DFT results

When AlCl3 adsorbed on an α-cristobalite SiO2(101) slab carrying 4.9 F per nm² (coverage 0.61 per nm², intact) is calculated with r2SCAN+rVV10, the shortest Al-F bond length between adsorbate and surface is 1.98 Å and the largest Al-Cl bond length change upon adsorption is 0.038 Å.